{"compound": "hexagonal La3Sb2Te3", "space_group": "P63/mcm", "method": "GGA-PBE", "net magnetic moment [μB/atom]": 0.00}
{"compound": "EuH2", "space_group": "Pnma", "method": "GGA-PBE", "density [g/cm³]": 6.43, "energy above competing phases [meV/atom]": -27, "cohesive energy [eV/atom]": 2.74}
{"compound": "orthorhombic NaLiS", "space_group": "Pnma", "method": "r²SCAN", "electronic permittivity by r2SCAN": 3.69}
{"compound": "tetragonal Co2BeAl2", "space_group": "I4/mmm", "method": "GGA-PBE", "density [g/cm³]": 5.31, "energy above competing phases [meV/atom]": 181, "cohesive energy [eV/atom]": 4.46, "states at Fermi level [per eV per atom]": 0.46}